Calculated properties

Q: What does HSE give for the complex formed by a fluorine substitutional on nitrogen and the gallium vacancy in wurtzite GaN in P63mc, no. 186 (spin state with total moment 1 μB for defect charge +2 and 2 μB for defect charge +1) (remark: the spin is unsure; may be a broken-symmetry spin state; such energies were too low in their lab check)?
A: The vertical emission energy for radiative capture of an electron by the defect in charge state +2 is 2.25 eV and the vertical hole photoionization energy of the defect in charge state +2 is 0.96 eV.